Computed values

4H-SiC (P63mc) with Tl on 1.56% of the C sites (7.6×10²⁰ cm⁻³), periodic array of neutral dopants, site beside 4 Si (hexagonal), at the undoped r2SCAN lattice, site symmetry 3m, no spin-orbit coupling
functional: HSE06 on r2SCAN geometries
remark: not checked against measurements; another form is close in energy, and other methods may prefer it
calculated mean energy of the lowest majority-spin Tl p level in the gap (above the valence band edge): 1.27 eV
calculated bottom of the lowest majority-spin Tl p level in the gap (above the valence band edge): 1.23 eV
calculated top of the lowest majority-spin Tl p level in the gap (above the valence band edge): 1.31 eV
filling of the lowest majority-spin Tl p level in the gap: 100 %
share on Tl of the lowest majority-spin Tl p level in the gap: 32 %